Calculated properties

formula & space group & system & method & remark & surface energy [J/m2] \\
\hline
rutile hafnium oxide & - & (110) face, 6.9 Å slab & DFT-PBE & - & 0.75 \\
yttrium aluminum nitride (Y$_3$AlN$_4$) & R$\bar{3}$m & (11$\bar{2}$0) face, 5.0 Å slab & DFT-PBE & doubtful: it includes the strain energy of another functional's geometry & 2.16 \\